DFT results

At the BEEF-vdW level, Ni1 Sc1 Y1 in P$\bar{6}$2m shows a net moment of 0.0 μB/atom.

According to r2SCAN+rVV10, barium digermanide in P6/mmm has a net moment of 0.0 μB/atom.

According to r2SCAN+rVV10, Mo2 N3 Sr1 in Cmmm (remark: the magnetic order is undecided) has a net moment of 0.0 μB/atom.

At the r²SCAN level, ThRuP in I41md shows a net moment of 0.0 μB/atom.

According to r2SCAN+D4, YCl3 in Cmcm has a net moment of 0.0 μB/atom.

At the r²SCAN level, Ac1 Ga1 O3 in R$\bar{3}$c shows a net moment of 0.0 μB/atom.

According to r2SCAN+rVV10, Zn2HfS4 in P-3m1 has a net moment of 0.0 μB/atom.

According to r²SCAN, In1 Li3 O3 in R$\bar{3}$ has a net moment of 0.0 μB/atom.

At the r²SCAN level, B1 lithium chloride shows a net moment of 0.0 μB/atom.

At the GGA-PBE level, Au2 Be1 in I4/mcm shows a net moment of 0.0 μB/atom.

According to r²SCAN, Ba2 Ge2 Mg1 in Cmcm has a net moment of 0.0 μB/atom.

At the r²SCAN level, Co2Ni3Zn4 in P2/m shows a net moment of 0.0 μB/atom.

According to r²SCAN, As1 La1 Pd1 in P6$_{3}$/mmc has a net moment of 0.0 μB/atom.

At the GGA-PBE level, ThCr2Si2-type SrCo2Si2 in I4/mmm shows a net moment of 0.0 μB/atom.

According to HSE06+D3, Br1 Cl1 Ti1 in P$\bar{3}$m1 has a net moment of 0.0 μB/atom.

According to r²SCAN, Al1 B1 V1 in Cmcm (remark: the magnetic order is undecided) has a net moment of 0.1 μB/atom.

At the r²SCAN level, Pd1 Pt1 Sn2 in P$\bar{3}$m1 shows a net moment of 0.0 μB/atom.

According to r2SCAN+U, Cl2 Fe1 Ga1 O2 in P2$_{1}$ has a net moment of 0.0 μB/atom.

At the r²SCAN level, KCuNb2S4 in P3m1 shows a net moment of 0.0 μB/atom.

According to r²SCAN, Rh1 Tb1 Tl1 in P$\bar{6}$2m (remark: 4f moments left out) has a net moment of 0.0 μB/atom.

At the r²SCAN level, SrZnF4 in I41/amd shows a net moment of 0.0 μB/atom.

At the r²SCAN level, As1 B4 P3 in P$\bar{4}$3m shows a net moment of 0.0 μB/atom.

According to r²SCAN, Ge4 La1 Rh6 in P$\bar{6}$m2 has a net moment of 0.0 μB/atom.

According to r2SCAN+rVV10, rubidium lead bromide in Cmcm has a net moment of 0.0 μB/atom.